* surface reaction cyclo[CH(SiCl3)CHCHCHCH]* → (C5H5)* + SiCl3* over the Si-terminated (10-12) plane of NbSi2: optB88-vdW//rev-vdW-DF2 (remark: the same calculation in rev-vdW-DF2 missed its lab check) energy barrier for the surface reaction from the adsorbed initial state 1.44 eV, transition-state level on the energy profile, with the gas-phase reactant as zero 0.07 eV
* the reaction Ni(CO)2* → Ni(CO)* + CO* on Ni/Si-terminated NiSi(010) (axes b < a < c): RPBE//rev-vdW-DF2 energy barrier for the surface reaction from the adsorbed initial state 0.02 eV
* elementary step cyclo[C(CH2CH3)CH2CH2CHCHCH]* → cyclo[C(CH2CH3)CH2CHCHCHCH]* + H* on the Ru(0001) surface: RPBE//rev-vdW-DF2 energy barrier for the surface reaction from the adsorbed initial state 0.21 eV, transition-state level on the energy profile, with the gas-phase reactant as zero -0.19 eV
* elementary step SiFCH3* → SiCH3* + F* on the Si-terminated (011) surface of IrSi (axes b < a < c): optB88-vdW//rev-vdW-DF2 (remark: the same calculation in rev-vdW-DF2 missed its lab check) energy barrier for the surface reaction from the adsorbed initial state 0.53 eV
* reaction Ni(tmeda)* → Ni* + tmeda* on Al/Ni-terminated NiAl(110), tmeda: tetramethylethylenediamine: rev-vdW-DF2 (remark: this method missed its lab check; DFT didn't follow the whole path) energy barrier for the surface reaction from the adsorbed initial state 0.96 eV
* Ta(NH)Cl* dissociation to TaNCl* + H* over ε-TaN(10-11) with N termination: optB88-vdW//rev-vdW-DF2 (remark: the same calculation in rev-vdW-DF2 missed its lab check) energy barrier for the surface reaction from the adsorbed initial state 0.86 eV
* the reaction N2H4* → NH2NH* + H* on Cu(111): r²SCAN+rVV10//rev-vdW-DF2 (remark: the same calculation in rev-vdW-DF2 missed its lab check) energy barrier for the surface reaction from the adsorbed initial state 1.21 eV, transition-state level on the energy profile, with the gas-phase reactant as zero 0.23 eV
* the reaction Ta(CH2)(CH3)2Cl2* → Ta(CH3)2Cl2* + CH2* on Si-terminated TaSi2(10-12): RPBE//rev-vdW-DF2 (remark: the barrier may be far too high, as the path may not begin at the reactant's lowest pose) energy barrier for the surface reaction from the adsorbed initial state 1.24 eV
* the reaction SiHI2* → SiHI* + I* on Si-terminated CoSi2(111): optB88-vdW//rev-vdW-DF2 (remark: the same calculation in rev-vdW-DF2 missed its lab check) energy barrier for the surface reaction from the adsorbed initial state 0.06 eV
* AlH(CH3)Br* dissociation to Al(CH3)Br* + H* on the Al3Sc(111) surface exposing both Al and Sc: r²SCAN+rVV10//rev-vdW-DF2 (remark: the same calculation in rev-vdW-DF2 missed its lab check) energy barrier for the surface reaction from the adsorbed initial state 0.01 eV, transition-state level on the energy profile, with the gas-phase reactant as zero -1.94 eV
* formation of MoO(NH3)Cl2* and Cl* from MoO(NH3)Cl3* on the Mo/N-terminated β-Mo2N(001) slab: rev-vdW-DF2 (remark: this method missed its lab check) energy barrier for the surface reaction from the adsorbed initial state 0.54 eV
* reaction IrO(Cp)* → Ir(Cp)* + O* on Ir(211): r²SCAN+rVV10//rev-vdW-DF2 (remark: the same calculation in rev-vdW-DF2 missed its lab check) energy barrier for the surface reaction from the adsorbed initial state 0.39 eV
* the reaction Ta(CH3CH(CH2)CH3)I4* → TaI4* + CH3CH(CH2)CH3* on Al-terminated Al3Ta(110): rev-vdW-DF2 (remark: this method missed its lab check) energy barrier for the surface reaction from the adsorbed initial state 0.17 eV
* *SiCl4 → *SiCl3 + *Cl over Mo(110): r²SCAN+rVV10//rev-vdW-DF2 (remark: the same calculation in rev-vdW-DF2 missed its lab check; the saddle is mainly another motion than the bond's breaking; further bonds break past the saddle) energy barrier for the surface reaction from the adsorbed initial state 0.06 eV, transition-state level on the energy profile, with the gas-phase reactant as zero -0.70 eV
* Si(CH3)3* → Si(CH3)2* + CH3* on W(110): optB88-vdW//rev-vdW-DF2 (remark: the same calculation in rev-vdW-DF2 missed its lab check) energy barrier for the surface reaction from the adsorbed initial state 0.50 eV
* elementary step *NO → *N + *O on the Al-terminated (001) surface of θ-phase CuAl2: RPBE//rev-vdW-DF2 (remark: the saddle has no imaginary mode on a rigid slab; the surface itself rearranges) energy barrier for the surface reaction from the adsorbed initial state 0.23 eV
* SiCl2N(CH3)2* → N(CH3)2* + SiCl2* reaction on nickel-terminated δ-Ni2Si(100) (axes b < a < c): rev-vdW-DF2 (remark: this method missed its lab check) energy barrier for the surface reaction from the adsorbed initial state 1.14 eV
* AlHF2* dissociation to AlHF* + F* on the RhAl(110) surface exposing both Al and Rh: rev-vdW-DF2 (remark: this method missed its lab check) energy barrier for the surface reaction from the adsorbed initial state 1.04 eV, transition-state level on the energy profile, with the gas-phase reactant as zero -1.58 eV
* surface decomposition of SiBrCl2* to SiBrCl* + Cl* on the Si termination of tetragonal-phase WSi2(112): RPBE//rev-vdW-DF2 energy barrier for the surface reaction from the adsorbed initial state 0.54 eV
* reaction HiPr-amd* → iPr-amd* + H* on Al/Co-terminated CoAl(110), HiPr-amd: N,N'-diisopropylacetamidine, iPr-amd: N,N'-diisopropylacetamidinate: optB88-vdW//rev-vdW-DF2 (remark: the same calculation in rev-vdW-DF2 missed its lab check; the program warned about an electronic state) energy barrier for the surface reaction from the adsorbed initial state 0.69 eV
* the reaction SiHCl2* → SiHCl* + Cl* on Ru/Si-terminated CsCl-type RuSi(110): r²SCAN+rVV10//rev-vdW-DF2 (remark: the same calculation in rev-vdW-DF2 missed its lab check) energy barrier for the surface reaction from the adsorbed initial state 0.78 eV
* reaction CH3* → CH2* + H* on Al-terminated RuAl(100) precovered with 5.6 CH3 per nm², A = 1.07 nm²: optB88-vdW//rev-vdW-DF2 (remark: the same calculation in rev-vdW-DF2 missed its lab check on clean surfaces' barriers; the layer rearranges into a higher form than its reference, and a lower one may exist) energy barrier for the surface reaction from the adsorbed initial state 1.77 eV
* H-elimination step SiH2OCH(CH2N(CH3)2)(CH3)(ad) → SiHOCH(CH2N(CH3)2)(CH3)(ad) + H(ad) on Ni(111): r²SCAN+rVV10//rev-vdW-DF2 (remark: the same calculation in rev-vdW-DF2 missed its lab check) energy barrier for the surface reaction from the adsorbed initial state 0.07 eV
* the reaction CH3N(CH3)CH2CHN(CH2)CH3* → CH3N(CH3)CH2CN(CH2)CH3* + H* on Si-terminated NiSi2(111): rev-vdW-DF2 (remark: this method missed its lab check) energy barrier for the surface reaction from the adsorbed initial state 1.01 eV
* Pt(CH3)2* → Pt(CH3)* + CH3* on Si-terminated PtSi(011) (lattice parameters b < a < c): rev-vdW-DF2 (remark: this method missed its lab check; a pose with a barely broken bond is lower; the barrier may be too low, as DFT didn't follow the whole path; an earlier saddle may be higher) energy barrier for the surface reaction from the adsorbed initial state 0.00 eV
* the reaction TiCp(NH)* → Ti(Cp)* + NH* on N/Ti-terminated TiN(100): RPBE//rev-vdW-DF2 (remark: the saddle has no imaginary mode on a rigid slab) energy barrier for the surface reaction from the adsorbed initial state 2.21 eV
* *CCHCHCCCHO → *CCHCHCCCO + *H over Rh(211): optB88-vdW//rev-vdW-DF2 (remark: the same calculation in rev-vdW-DF2 missed its lab check) energy barrier for the surface reaction from the adsorbed initial state 0.76 eV
* the reaction TiCl* → Ti* + Cl* on Al-terminated Al3Ti(110): optB88-vdW//rev-vdW-DF2 (remark: the same calculation in rev-vdW-DF2 missed its lab check) energy barrier for the surface reaction from the adsorbed initial state 0.97 eV
* the reaction CH3C(CH3)NCCHN* → CH3C(CH2)NCCHN* + H* on Co/Si-terminated CoSi(100): rev-vdW-DF2 (remark: this method missed its lab check) energy barrier for the surface reaction from the adsorbed initial state 0.58 eV
* the reaction SiClOH* → SiOH* + Cl* on Si-terminated Mo5Si3(110): r²SCAN+rVV10//rev-vdW-DF2 (remark: the same calculation in rev-vdW-DF2 missed its lab check) energy barrier for the surface reaction from the adsorbed initial state 0.84 eV
* *CH3NC → *CH2NC + *H over Co(0001): r²SCAN+rVV10//rev-vdW-DF2 (remark: the same calculation in rev-vdW-DF2 missed its lab check) energy barrier for the surface reaction from the adsorbed initial state 1.10 eV
* the reaction O2* → 2 O* on Si-terminated MnP-type RhSi(011) (axes b < a < c): optB88-vdW//rev-vdW-DF2 (remark: the same calculation in rev-vdW-DF2 missed its lab check; it probably has a faster way to split; the top lies below the separated reactants or products) energy barrier for the surface reaction from the adsorbed initial state -0.01 eV, transition-state level on the energy profile, with the gas-phase reactant as zero -2.40 eV